Simulation summary

amorphous InGaZnO<sub>4</sub> with a low mass density of 5.53 g cm⁻³, O atom (bonded to 3 In; to 4 In without the defect; 2.58 Å from the defect) at an O vacancy holding one H (charge -1; as H on metal; the missing O was bonded to 3 In and 1 Ga; nearest metals Zn at 1.4 Å, In at 1.8 Å, In at 2.3 Å, Ga at 3.0 Å and Ga at 3.5 Å) | r2SCAN (remark: not checked against measurements; a learned potential made the glass; metals trap two of the electrons, and in HSE06 such forms are almost never as stable as charge +1; includes a lasting rearrangement of the glass; without the cell's charged background, about 0.2 eV higher per unit of positive charge; with the core hole its sign may differ) | initial-state O 1s binding-energy shift (relative to its element's mean in the defect-free film): 0.12 eV | initial-state O 1s binding-energy shift (relative to the same atom without the defect): 0.28 eV
amorphous SiO2 with 4.1 OH per nm², bis(ethylbenzene)molybdenum adsorbed on a full inhibitor layer of bis(dimethylamino)dimethylsilane (bound by SiMe2(NMe2)2 + H* → SiC4H12N* + C2H7N; 2.1 per nm²), less one molecule per cell,, 1.45 nm² cell, gas at 10 Pa | transition-state theory on HSE06-D3(BJ)//r2SCAN+rVV10 (remark: not checked against measurements; one patch of a glass that a learned potential made; the reference layer relaxed to a lower form; the slab has a lower form; with estimated vibrations) | log10 of the equilibrium fractional coverage by the intact molecule, ignoring reactions (250 °C): -5.5